DFT results

compound & space group & system & method & remark & result \\
\hline
Ni$_6$SnTeSe (100) & #107 & 3.7 Å film & DFT-r2SCAN & - & ⟨d$_{NN}$⟩ 2.379 angstrom; geometric slab thickness excluding atomic radii 3.345 angstrom; closest atom–atom distance 2.312 angstrom \\
TaMoN$_2$ (11$\bar{2}$0) & #187 & 7.2 Å film & DFT-r2SCAN & - & ⟨d$_{NN}$⟩ 2.115 angstrom; geometric slab thickness excluding atomic radii 5.605 angstrom; closest atom–atom distance 2.056 angstrom \\
Mg$_3$La$_2$Pd$_2$ (100) & #12 & 4.8 Å film & DFT-r2SCAN & - & ⟨d$_{NN}$⟩ 2.648 angstrom; geometric slab thickness excluding atomic radii 2.981 angstrom; closest atom–atom distance 2.606 angstrom \\
KSrBi (10$\bar{1}$0) & #194 & 20.4 Å film & DFT-r2SCAN & - & ⟨d$_{NN}$⟩ 3.415 angstrom; geometric slab thickness excluding atomic radii 18.82 angstrom; closest atom–atom distance 3.304 angstrom \\
Cu5Zn2Al & - & (100) film, about 7 Å thick ({110} on the underlying tetragonal axes), with In for the outermost Al & DFT-PBEsol & - & ⟨d$_{NN}$⟩ 2.500 angstrom; height difference Δz between the highest and lowest atoms 6.419 angstrom; nearest-neighbour separation between a substitutional atom and the host film 2.667 angstrom \\
RhAuGa$_3$ (110) & #12 & 8.7 Å film & DFT-r2SCAN & - & ⟨d$_{NN}$⟩ 2.511 angstrom; geometric slab thickness excluding atomic radii 7.291 angstrom; closest atom–atom distance 2.442 angstrom \\
Y5AuSe4 & I4/m & (100) surface, 4.5 Å film & DFT-r2SCAN & - & ⟨d$_{NN}$⟩ 2.801 angstrom; geometric slab thickness excluding atomic radii 4.097 angstrom; closest atom–atom distance 2.739 angstrom \\
Nb2Rh & I4/mcm & (101) surface, 10.0 Å film & DFT-r2SCAN & - & ⟨d$_{NN}$⟩ 2.604 angstrom; geometric slab thickness excluding atomic radii 8.315 angstrom; closest atom–atom distance 2.524 angstrom \\
TiW$_2$NbO$_8$ (100) & #65 & 10.1 Å film & DFT-r2SCAN & - & ⟨d$_{NN}$⟩ 1.932 angstrom; geometric slab thickness excluding atomic radii 9.271 angstrom; closest atom–atom distance 1.846 angstrom \\
MgScPd$_4$Ga$_2$ (10$\bar{1}$0) & #166 & 6.4 Å film & DFT-r2SCAN & - & ⟨d$_{NN}$⟩ 2.584 angstrom; geometric slab thickness excluding atomic radii 5.137 angstrom; closest atom–atom distance 2.485 angstrom \\
PdNiP & - & thin film exposing the (100) face, about 14 Å thick (on the ordered crystal's own axes), with Co for the outermost Ni & DFT-PBEsol & - & ⟨d$_{NN}$⟩ 2.245 angstrom; height difference Δz between the highest and lowest atoms 12.67 angstrom; nearest-neighbour separation between a substitutional atom and the host film 2.146 angstrom \\
Hf2VS6 & R-3 & sheet, 2 layers & r2SCAN+D3(BJ) & - & ⟨d$_{NN}$⟩ 2.435 angstrom; height difference Δz between the highest and lowest atoms 8.634 angstrom; avg. interlayer spacing 5.781 angstrom \\
ScGaN2 & R-3m & (10-10) surface, 5.4 Å film & DFT-HSE06 & - & ⟨d$_{NN}$⟩ 1.922 angstrom; geometric slab thickness excluding atomic radii 7.684 angstrom; closest atom–atom distance 1.833 angstrom \\
Ti$_3$Au$_5$ (110) & #123 & 7.2 Å film & DFT-r2SCAN & - & ⟨d$_{NN}$⟩ 2.735 angstrom; geometric slab thickness excluding atomic radii 5.112 angstrom; closest atom–atom distance 2.674 angstrom \\
Ti$_2$In (11$\bar{2}$0) & #194 & 7.0 Å film & DFT-r2SCAN & - & ⟨d$_{NN}$⟩ 2.786 angstrom; geometric slab thickness excluding atomic radii 5.131 angstrom; closest atom–atom distance 2.714 angstrom \\
SrCrNiP$_2$ (100) & #119 & 7.6 Å film & DFT-PBEsol & doubtful & ⟨d$_{NN}$⟩ 2.372 angstrom; geometric slab thickness excluding atomic radii 5.999 angstrom; closest atom–atom distance 2.146 angstrom \\
AgAlO2 & Pna21 & (100) surface, 5.3 Å film & DFT-HSE06 & - & ⟨d$_{NN}$⟩ 1.855 angstrom; geometric slab thickness excluding atomic radii 3.225 angstrom; closest atom–atom distance 1.728 angstrom \\
NiCu (001) & #12 & 4.2 Å film & DFT-PBEsol & - & ⟨d$_{NN}$⟩ 2.413 angstrom; geometric slab thickness excluding atomic radii 3.058 angstrom; closest atom–atom distance 2.408 angstrom \\
BaZnGe3 & I4mm & (100) surface, 9.4 Å film & DFT-r2SCAN & - & ⟨d$_{NN}$⟩ 2.737 angstrom; geometric slab thickness excluding atomic radii 7.215 angstrom; closest atom–atom distance 2.553 angstrom \\
BaPd$_2$Ga (11$\bar{2}$0) & #166 & 8.8 Å film & DFT-r2SCAN & - & ⟨d$_{NN}$⟩ 2.710 angstrom; geometric slab thickness excluding atomic radii 7.122 angstrom; closest atom–atom distance 2.525 angstrom \\
Sc4Ru3Co & I4/mmm & (100) surface, 11.1 Å film & DFT-r2SCAN & - & ⟨d$_{NN}$⟩ 2.682 angstrom; geometric slab thickness excluding atomic radii 8.889 angstrom; closest atom–atom distance 2.595 angstrom \\
Sr$_2$PtI (010) & #11 & 8.9 Å film & DFT-r2SCAN & - & ⟨d$_{NN}$⟩ 3.043 angstrom; geometric slab thickness excluding atomic radii 7.061 angstrom; closest atom–atom distance 2.760 angstrom \\
Mn$_2$ZnC & - & thin film exposing the (11$\bar{2}$0) face, about 8 Å thick (on the ordered crystal's own axes), with Cr for the outermost Mn & DFT-PBEsol & - & ⟨d$_{NN}$⟩ 2.053 angstrom; height difference Δz between the highest and lowest atoms 7.156 angstrom; nearest-neighbour separation between a substitutional atom and the host film 1.860 angstrom \\
Ca$_2$YZn$_3$ & - & thin film exposing the (110) face, about 8 Å thick, with Ba for the outermost Ca & DFT-PBEsol & - & ⟨d$_{NN}$⟩ 3.017 angstrom; height difference Δz between the highest and lowest atoms 6.252 angstrom; nearest-neighbour separation between a substitutional atom and the host film 3.272 angstrom \\